crystal & space group & system & method & remark & defect formation enthalpy ΔH$_{f}$ [eV] \\
\hline
La2Ir2I & P63/mmc & neutral I vacancy, 30-atom cell, from the pure elements & optB88-vdW & doubtful: it includes the strain energy of another functional's geometry & 4.21 \\
VTaNbC3 & P3m1 & neutral V vacancy, 24-atom cell, from the pure elements & DFT-PBE & doubtful: it includes the strain energy of another functional's geometry & 4.29 \\